Relaxed structures from a DFT study of the reaction Cu(hfac)(vtms)* → Cu(CF3C(O)CC(CF3)O)(vtms)* + H* on Al-terminated θ-CuAl2(001) precovered with 1.6 hfac per nm²

They can include metastable forms and reference structures, such as a clean host or a free molecule. Learned potentials proposed many of the starting structures, and made any amorphous part.

A slab (Al80C15Cu30F18H3O6), relaxed in rev-vdW-DF2 with the first 60 atoms held:
152
Lattice="13.5152 0 0 0 13.5152 0 0 0 27.5" pbc="T T F"
Al 2.275 0.068 6
Al 5.474 0.428 6
Al 13.447 2.275 6
Al 3.131 2.635 6
Al 7.681 2.771 6
Al 10.88 3.131 6
Al 5.338 4.978 6
Al 8.537 5.338 6
Al 13.087 5.474 6
Al 2.771 5.834 6
Al 10.744 7.681 6
Al 0.428 8.041 6
Al 4.978 8.177 6
Al 8.177 8.537 6
Al 2.635 10.384 6
Al 5.834 10.744 6
Al 10.384 10.88 6
Al 0.068 11.24 6
Al 8.041 13.087 6
Al 11.24 13.447 6
Cu 0 0 7.218
Cu 9.461 1.352 7.218
Cu 5.406 2.703 7.218
Cu 1.352 4.055 7.218
Cu 10.812 5.406 7.218
Cu 6.758 6.758 7.218
Cu 2.703 8.109 7.218
Cu 12.164 9.461 7.218
Cu 8.109 10.812 7.218
Cu 4.055 12.164 7.218
Al 3.987 0.924 8.435
Al 7.186 1.284 8.435
Al 11.736 1.419 8.435
Al 1.419 1.779 8.435
Al 9.393 3.627 8.435
Al 12.591 3.987 8.435
Al 3.627 4.122 8.435
Al 6.826 4.482 8.435
Al 1.284 6.33 8.435
Al 4.482 6.69 8.435
Al 9.033 6.826 8.435
Al 12.232 7.186 8.435
Al 6.69 9.033 8.435
Al 9.889 9.393 8.435
Al 0.924 9.529 8.435
Al 4.122 9.889 8.435
Al 12.096 11.736 8.435
Al 1.779 12.096 8.435
Al 6.33 12.232 8.435
Al 9.529 12.591 8.435
Cu 0 0 9.653
Cu 9.461 1.352 9.653
Cu 5.406 2.703 9.653
Cu 1.352 4.055 9.653
Cu 10.812 5.406 9.653
Cu 6.758 6.758 9.653
Cu 2.703 8.109 9.653
Cu 12.164 9.461 9.653
Cu 8.109 10.812 9.653
Cu 4.055 12.164 9.653
Al 2.806 5.847 10.746
Al 2.28 0.056 10.786
Al 5.497 0.418 10.781
Al 13.413 2.28 10.776
Al 5.325 5.011 10.76
Al 8.507 5.247 10.784
Al 13.106 5.521 10.759
Al 10.668 7.735 10.802
Al 0.439 8.093 10.841
Al 4.991 8.22 10.789
Al 2.619 10.402 10.825
Al 10.405 10.915 10.754
Al 8.01 13.094 10.848
Al 11.247 13.446 10.837
Al 3.155 2.604 10.851
Al 7.664 2.681 10.941
Al 10.859 3.112 10.864
Al 8.097 8.599 10.94
Al 0.088 11.239 10.924
Al 5.848 10.757 10.955
Cu 9.422 1.31 12.116
Cu 5.404 2.76 12.144
Cu 1.451 4.047 12.098
Cu 6.779 6.791 12.137
Cu 2.671 8.079 12.054
Cu 8.113 10.857 12.103
Cu 4.068 12.128 12.136
Cu 13.489 0.004 12.171
Cu 10.747 5.386 12.169
Cu 12.23 9.435 12.173
Al 12.707 3.965 12.993
Al 3.75 4.519 13.005
Al 6.916 4.506 13.012
Al 9.079 6.974 13.005
Al 12.306 7.062 13.002
Al 4.113 0.925 13.132
Al 1.478 1.828 13.076
Al 1.319 6.259 13.087
Al 9.713 12.561 13.078
Al 11.715 1.475 13.203
Al 10.028 9.783 13.231
Al 9.732 3.494 13.345
Al 4.592 7.117 13.284
Al 3.777 9.902 13.294
Al 6.324 12.287 13.306
Al 7.123 1.312 13.424
Al 12.283 11.649 13.376
Al 1.993 12.726 13.361
Al 6.591 9.214 13.539
Al 0.852 8.95 13.563
O 8.161 3.807 14.283
O 9.323 8.385 14.264
O 2.118 10.141 14.283
O 10.646 2.565 14.701
O 6.376 10.98 14.723
C 1.637 11.396 14.871
C 7.637 2.633 15.037
C 8.047 8.742 14.988
O 13.484 8.931 15.22
F 5.793 4.151 15.275
F 8.016 6.359 15.313
C 0.166 11.31 15.271
C 9.979 1.993 15.747
C 13.153 10.084 15.698
C 7.278 10.942 15.724
C 8.193 9.956 15.84
H 13.348 12.185 15.839
C 8.648 1.996 15.913
C 6.537 3.189 15.937
C 7.804 7.574 15.937
F 3.793 11.621 15.862
F 11.805 0.525 16.064
C 2.457 11.624 16.138
F 5.677 2.231 16.339
F 6.589 13.138 16.345
F 6.53 7.57 16.389
F 11.209 9.018 16.576
C 10.935 1.374 16.727
H 8.883 9.965 16.686
F 2.158 12.827 16.691
H 8.254 1.485 16.793
C 12.079 10.028 16.788
C 7.093 11.97 16.823
F 11.371 11.181 16.865
F 8.616 7.551 17.023
F 6.997 3.809 17.05
F 2.262 10.678 17.091
F 11.719 2.307 17.32
F 8.253 12.248 17.457
F 10.333 0.66 17.688
F 6.216 11.517 17.75
F 12.665 9.824 17.989
